{"formula": "γ-gallium selenide", "sg": "#160", "measured": "GaSe (hexagonal, layered): density = 5.03 g/cm³", "xc": "r2SCAN+rVV10", "theoretical density [g/cm^3]": 5.03, "energy relative to the most stable decomposition products [meV per atom]": -90, "E_coh per atom [eV per atom]": 3.54}
{"formula": "PbSn2SeI4", "sg": "#140", "xc": "r2SCAN+rVV10", "theoretical density [g/cm^3]": 6.49, "E_coh per atom [eV per atom]": 2.81}
{"formula": "TiSnS2", "sg": "R-3m", "xc": "r2SCAN+rVV10", "theoretical density [g/cm^3]": 4.58, "energy relative to the most stable decomposition products [meV per atom]": 31, "E_coh per atom [eV per atom]": 4.78, "DOS(EF) [per eV per atom]": 0.56}
{"formula": "RbBaP", "sg": "#194", "xc": "r2SCAN+rVV10", "theoretical density [g/cm^3]": 4.38, "E_coh per atom [eV per atom]": 3.09}
{"formula": "Li3In3W2O12", "sg": "R3", "xc": "r2SCAN", "theoretical density [g/cm^3]": 6.88, "energy relative to the most stable decomposition products [meV per atom]": 57, "E_coh per atom [eV per atom]": 5.24}
{"formula": "GeICl", "sg": "#11", "xc": "r2SCAN", "theoretical density [g/cm^3]": 3.51, "energy relative to the most stable decomposition products [meV per atom]": 25, "E_coh per atom [eV per atom]": 2.73}
{"formula": "LaAgO2", "sg": "#166", "xc": "r2SCAN", "theoretical density [g/cm^3]": 5.95, "energy relative to the most stable decomposition products [meV per atom]": 23, "E_coh per atom [eV per atom]": 5.49}
{"formula": "ScTiH3", "sg": "#160", "xc": "r2SCAN", "theoretical density [g/cm^3]": 3.36, "E_coh per atom [eV per atom]": 3.69, "DOS(EF) [per eV per atom]": 0.35}
{"formula": "BaSb2Xe5F22", "sg": "#69", "xc": "r2SCAN", "theoretical density [g/cm^3]": 4.17, "energy relative to the most stable decomposition products [meV per atom]": -16, "E_coh per atom [eV per atom]": 2.65}
{"formula": "NbO2I", "sg": "Pnma", "xc": "r2SCAN+D4", "theoretical density [g/cm^3]": 5.34, "energy relative to the most stable decomposition products [meV per atom]": -18}
{"formula": "orthorhombic lanthanum indate", "xc": "r2SCAN", "theoretical density [g/cm^3]": 7.12, "energy relative to the most stable decomposition products [meV per atom]": -31, "E_coh per atom [eV per atom]": 5.77}
{"formula": "LiCa2RhN2", "sg": "#47", "xc": "r2SCAN", "theoretical density [g/cm^3]": 3.72, "energy relative to the most stable decomposition products [meV per atom]": 22, "E_coh per atom [eV per atom]": 4.19, "DOS(EF) [per eV per atom]": 0.16}
{"formula": "Nb2Ni3Ge", "sg": "P63/mmc", "xc": "r2SCAN", "theoretical density [g/cm^3]": 9.04, "energy relative to the most stable decomposition products [meV per atom]": 26, "E_coh per atom [eV per atom]": 5.50, "DOS(EF) [per eV per atom]": 0.52}
{"formula": "CaPdF4", "sg": "#88", "measured": "CaPdF4 (KBrF4 type, I4/mcm): density = 4.59 g/cm³ (pycnometry)", "xc": "r2SCAN", "theoretical density [g/cm^3]": 4.73, "energy relative to the most stable decomposition products [meV per atom]": 120, "E_coh per atom [eV per atom]": 4.32}
{"formula": "KBS3", "sg": "#9", "xc": "r2SCAN", "theoretical density [g/cm^3]": 2.16, "energy relative to the most stable decomposition products [meV per atom]": 13, "E_coh per atom [eV per atom]": 4.00}
{"formula": "NaInTi2O2", "sg": "#187", "xc": "r2SCAN", "theoretical density [g/cm^3]": 5.39, "energy relative to the most stable decomposition products [meV per atom]": 135, "DOS(EF) [per eV per atom]": 0.65}